Computed values

Within r2SCAN+SOC, AgGaSeTe (I212121) is found to have a formation energy of -0.4 eV/atom.
Within HSE06, SrMg2H6 (P-31m) is found to have a formation energy of -0.3 eV/atom.
Within BEEF-vdW, Co2NiAl3 (C2/m) is found to have a formation energy of -0.4 eV/atom.
Within r2SCAN, InCl2Br (Cm) (remark: doubtful: it includes the strain energy of another functional's geometry) is found to have a formation energy of -1.3 eV/atom.
Within PBEsol+D3(BJ), CdHg4S4Se (R3m) is found to have a formation energy of -0.3 eV/atom.
Within SCAN+rVV10, CrC4 (P4/mnc) is found to have a formation energy of 0.9 eV/atom.
Within HSE06, Pt4Si (I4/m) is found to have a formation energy of -0.4 eV/atom.
Cs2SeF4Cl2 (I4/m) was studied in PBEsol, where its formation energy equals -2.0 eV/atom.
Within LDA, SrPtCu4 (P-6m2) (remark: doubtful: it includes the strain energy of another functional's geometry) is found to have a formation energy of -0.2 eV/atom.
Within PET-OMAD-S+D3(BJ) (machine-learned potential), BeCdHgS3 (Cm) is found to have a formation energy of -0.7 eV/atom.
YScZn2 (Fm-3m) was studied in PET-OMat-S (machine-learned potential), where its formation energy equals -0.4 eV/atom.
Within LDA, GaBAsSb (Pmm2) is found to have a formation energy of 0.2 eV/atom.
Ga2Se3 (I41md) was studied in r2SCAN, where its formation energy equals -0.7 eV/atom. Experiment gives Ga2Se3 (phase not stated) a formation enthalpy of -405.85 kJ/mol (298 K).
Within HSE06, NiCu4 (I4/m) is found to have a formation energy of 0.1 eV/atom.
Within rSCAN, LiMgAlO3 (Imm2) (remark: doubtful: it includes the strain energy of another functional's geometry) is found to have a formation energy of -3.0 eV/atom.
Within MS2, CGe4Si (P3m1) is found to have a formation energy of 0.4 eV/atom.
Within r2SCAN, RbAlCl6 (P1) is found to have a formation energy of -1.5 eV/atom.
Within AM05, Ga5AlP6 (P31m) (remark: doubtful: it includes the strain energy of another functional's geometry) is found to have a formation energy of -0.4 eV/atom.
fluorite-type germanium dioxide was studied in PBEsol, where its formation energy equals -1.1 eV/atom. As measured, GeO2 (phase not stated) has a formation enthalpy of -131.7 kcal/mol (298 K).
Within TM, MgHfGeO5 (Cmc21) is found to have a formation energy of -2.7 eV/atom.
CaAl2Ga4 (I4/mmm) was studied in LDA (remark: doubtful: it includes the strain energy of another functional's geometry), where its formation energy equals -0.2 eV/atom.
RhPdAg4 (Pmmm) was studied in LDA, where its formation energy equals 0.1 eV/atom.
Cu4TiS4 (I-42m) was studied in r2SCAN, where its formation energy equals -0.7 eV/atom.
Within HSE06, BaMgSO (Cmcm) is found to have a formation energy of -2.3 eV/atom.